CuSe2Cl in P21/c, nanosheet, N = 5 layers
functional: HISS+SOC
theoretical minimum vertical band gap: 2.038 eV
experiment: bulk CuSe2Cl (P21/c): optical gap 1.6 eV (single crystal, 298 K, spectral reflectance)

Cd2HgTe3, (010)-oriented film, ~14 Å thick ({110} of the parent cubic lattice), outermost Te replaced by S
functional: LDA
theoretical minimum vertical band gap: 0.422 eV